Computed values

Compound	Method	Remark	E_TS − E_IS, with the adsorbed reactant as initial state [eV]
reaction Ru(CH3C(CH2)CC(CH2)CH3)(EtCp)* → Ru(EtCp)* + CH3C(CH2)CC(CH2)CH3* on Ru(10-11)	r2SCAN+rVV10//rev-vdW-DF2	the same calculation in rev-vdW-DF2 missed its lab check	0.30
Mo(CH₂CHCH₂)(CO)* → Mo(CO)* + CH₂CHCH₂* on Mo(321)	optB88-vdW//rev-vdW-DF2	the same calculation in rev-vdW-DF2 missed its lab check	0.64